Formula, Space group, Case, Functional, Average volume per atom [Å3/atom]
TaO₂F, P4/mmm, -0.75% strain applied along the [110] axis, GGA-PBEsol, 15